Task: estimate the DFT-PBE result for spinel ZnGa₂O₄ [Fd3̄m, No. 227].
Answer: bulk modulus B_0 169 GPa
Experiment gives it a bulk modulus of 233 GPa (spinel).